Computed values

## Zr4GaC2P (P-6m2)
DFT-r2SCAN results
absorption cross section per particle volume (C_abs/V) for a small sphere immersed in water, 400 to 700 nm: 14 μm²/μm³
absorption cross section per particle volume (C_abs/V) for a small sphere immersed in water, 700 to 1350 nm: 5.8 μm²/μm³

## HfCuZn4 (P4/mmm)
DFT-r2SCAN results
absorption cross section per particle volume (C_abs/V) for a small sphere immersed in water, 400 to 700 nm: 15 μm²/μm³
absorption cross section per particle volume (C_abs/V) for a small sphere immersed in water, 700 to 1350 nm: 4.4 μm²/μm³

## Sc5Mg2Pd2Ag (P4/mbm)
DFT-r2SCAN results
absorption cross section per particle volume (C_abs/V) for a small sphere immersed in water, 400 to 700 nm: 25 μm²/μm³
absorption cross section per particle volume (C_abs/V) for a small sphere immersed in water, 700 to 1350 nm: 6.8 μm²/μm³

## ZrOsSi (Pnma)
DFT-r2SCAN results
absorption cross section per particle volume (C_abs/V) for a small sphere immersed in water, 400 to 700 nm: 9.8 μm²/μm³
absorption cross section per particle volume (C_abs/V) for a small sphere immersed in water, 700 to 1350 nm: 4.0 μm²/μm³

## BaYMg4 (F-43m)
DFT-r2SCAN results
absorption cross section per particle volume (C_abs/V) for a small sphere immersed in water, 400 to 700 nm: 23 μm²/μm³
absorption cross section per particle volume (C_abs/V) for a small sphere immersed in water, 700 to 1350 nm: 5.5 μm²/μm³

## Mg5Au2Ge (Pbam)
DFT-r2SCAN results
absorption cross section per particle volume (C_abs/V) for a small sphere immersed in water, 400 to 700 nm: 14 μm²/μm³
absorption cross section per particle volume (C_abs/V) for a small sphere immersed in water, 700 to 1350 nm: 3.6 μm²/μm³

## La2NiPdGe4 (Amm2)
DFT-r2SCAN results
absorption cross section per particle volume (C_abs/V) for a small sphere immersed in water, 400 to 700 nm: 16 μm²/μm³
absorption cross section per particle volume (C_abs/V) for a small sphere immersed in water, 700 to 1350 nm: 7.0 μm²/μm³

## LaNiRhSi2 (P4/nmm)
DFT-r2SCAN results
absorption cross section per particle volume (C_abs/V) for a small sphere immersed in water, 400 to 700 nm: 16 μm²/μm³
absorption cross section per particle volume (C_abs/V) for a small sphere immersed in water, 700 to 1350 nm: 6.7 μm²/μm³

## NiRhTe4 (C2/m)
r2SCAN+rVV10 results
absorption cross section per particle volume (C_abs/V) for a small sphere immersed in water, 400 to 700 nm: 17 μm²/μm³
absorption cross section per particle volume (C_abs/V) for a small sphere immersed in water, 700 to 1350 nm: 4.6 μm²/μm³

## La2Mg4NiRh (Amm2)
DFT-r2SCAN results
absorption cross section per particle volume (C_abs/V) for a small sphere immersed in water, 400 to 700 nm: 18 μm²/μm³
absorption cross section per particle volume (C_abs/V) for a small sphere immersed in water, 700 to 1350 nm: 5.8 μm²/μm³

## Tb5Ge3B (P63/mcm)
DFT-r2SCAN results
absorption cross section per particle volume (C_abs/V) for a small sphere immersed in water, 400 to 700 nm: 17 μm²/μm³
absorption cross section per particle volume (C_abs/V) for a small sphere immersed in water, 700 to 1350 nm: 6.9 μm²/μm³

## Pt5Cu4Ga (P4/mmm)
DFT-r2SCAN results
absorption cross section per particle volume (C_abs/V) for a small sphere immersed in water, 400 to 700 nm: 17 μm²/μm³
absorption cross section per particle volume (C_abs/V) for a small sphere immersed in water, 700 to 1350 nm: 4.6 μm²/μm³

## CuAgAl (I4mm)
DFT-r2SCAN results
absorption cross section per particle volume (C_abs/V) for a small sphere immersed in water, 400 to 700 nm: 18 μm²/μm³
absorption cross section per particle volume (C_abs/V) for a small sphere immersed in water, 700 to 1350 nm: 3.2 μm²/μm³

## LaCuGa5 (P4/mmm)
DFT-r2SCAN results
absorption cross section per particle volume (C_abs/V) for a small sphere immersed in water, 400 to 700 nm: 13 μm²/μm³
absorption cross section per particle volume (C_abs/V) for a small sphere immersed in water, 700 to 1350 nm: 3.3 μm²/μm³

## LuZrSb (I4/mmm)
DFT-r2SCAN results
absorption cross section per particle volume (C_abs/V) for a small sphere immersed in water, 400 to 700 nm: 15 μm²/μm³
absorption cross section per particle volume (C_abs/V) for a small sphere immersed in water, 700 to 1350 nm: 8.2 μm²/μm³

## Y3MgC4 (Immm)
DFT-r2SCAN results
absorption cross section per particle volume (C_abs/V) for a small sphere immersed in water, 400 to 700 nm: 25 μm²/μm³
absorption cross section per particle volume (C_abs/V) for a small sphere immersed in water, 700 to 1350 nm: 8.1 μm²/μm³

## BaMg2IrIn (P4/mmm)
DFT-r2SCAN results
absorption cross section per particle volume (C_abs/V) for a small sphere immersed in water, 400 to 700 nm: 12 μm²/μm³
absorption cross section per particle volume (C_abs/V) for a small sphere immersed in water, 700 to 1350 nm: 6.3 μm²/μm³

## Ag5Au2Zn4 (C2/m)
DFT-r2SCAN results
absorption cross section per particle volume (C_abs/V) for a small sphere immersed in water, 400 to 700 nm: 21 μm²/μm³
absorption cross section per particle volume (C_abs/V) for a small sphere immersed in water, 700 to 1350 nm: 1.3 μm²/μm³

## Mg6AuSn2 (Immm)
DFT-r2SCAN results
absorption cross section per particle volume (C_abs/V) for a small sphere immersed in water, 400 to 700 nm: 12 μm²/μm³
absorption cross section per particle volume (C_abs/V) for a small sphere immersed in water, 700 to 1350 nm: 10 μm²/μm³

## β-Mn-type Mo3Re2C
DFT-r2SCAN results
absorption cross section per particle volume (C_abs/V) for a small sphere immersed in water, 400 to 700 nm: 9.8 μm²/μm³
absorption cross section per particle volume (C_abs/V) for a small sphere immersed in water, 700 to 1350 nm: 3.0 μm²/μm³

## SnBi3 (Pmmn)
r2SCAN+rVV10 results
absorption cross section per particle volume (C_abs/V) for a small sphere immersed in water, 400 to 700 nm: 6.6 μm²/μm³
absorption cross section per particle volume (C_abs/V) for a small sphere immersed in water, 700 to 1350 nm: 1.8 μm²/μm³

## HfRhAs (Pnma)
DFT-r2SCAN results
absorption cross section per particle volume (C_abs/V) for a small sphere immersed in water, 400 to 700 nm: 11 μm²/μm³
absorption cross section per particle volume (C_abs/V) for a small sphere immersed in water, 700 to 1350 nm: 2.7 μm²/μm³

## Sc7Hf (Fm-3m)
DFT-r2SCAN results
absorption cross section per particle volume (C_abs/V) for a small sphere immersed in water, 400 to 700 nm: 24 μm²/μm³
absorption cross section per particle volume (C_abs/V) for a small sphere immersed in water, 700 to 1350 nm: 6.5 μm²/μm³

## TiNi4Al3 (P4/mmm)
DFT-r2SCAN results
absorption cross section per particle volume (C_abs/V) for a small sphere immersed in water, 400 to 700 nm: 14 μm²/μm³
absorption cross section per particle volume (C_abs/V) for a small sphere immersed in water, 700 to 1350 nm: 8.0 μm²/μm³